{"compound": "SnGa2NiAg2La3", "space_group": "Amm2, #38", "method": "SevenNet-l3i5 (machine-learned potential)", "energy of formation [eV per atom]": -0.5}
{"compound": "ordered ZrPtSi0.5Ge0.5", "space_group": "Pmn2_1, #31", "method": "r2SCAN", "energy of formation [eV per atom]": -1.2}
{"compound": "MnKSbI6", "space_group": "P312, #149", "method": "LDA", "remark": "doubtful: it includes the strain energy of another functional's geometry", "energy of formation [eV per atom]": -0.9}
{"compound": "Ga6Ag2Pt7PdLa4", "space_group": "I-42m, #121", "method": "r2SCAN", "remark": "doubtful: it includes the strain energy of another functional's geometry", "energy of formation [eV per atom]": -0.9}
{"compound": "NbTa4Ti2", "space_group": "P-1, #2", "method": "HSE06", "remark": "doubtful: it includes the strain energy of another functional's geometry", "energy of formation [eV per atom]": 0.0}
{"compound": "AlPdPtMg", "space_group": "F-43m, #216", "method": "r2SCAN", "energy of formation [eV per atom]": -0.9}
{"compound": "ordered Sr0.75Ca0.25HfSb2", "space_group": "R-3m, #166", "method": "PBEsol", "energy of formation [eV per atom]": -0.7}
{"compound": "ordered Mg0.5Cd0.5ZnSiO4", "space_group": "Pm, #6", "method": "vdW-DF", "remark": "doubtful: it includes the strain energy of another functional's geometry", "energy of formation [eV per atom]": -2.1}
{"compound": "NiCu2GeO5", "space_group": "C2/m, #12", "method": "PBEsol", "remark": "doubtful", "energy of formation [eV per atom]": -0.9}
{"compound": "Cd2GeAs4", "space_group": "Pnma", "method": "r2SCAN+rVV10+SOC", "remark": "doubtful: it includes the strain energy of another functional's geometry", "energy of formation [eV per atom]": -0.1}
{"compound": "WNi2Fe", "space_group": "P4/mmm, #123", "method": "PBEsol", "energy of formation [eV per atom]": -0.1}
{"compound": "Pb3Sn", "space_group": "I-42d, #122", "method": "r2SCAN", "energy of formation [eV per atom]": 0.1}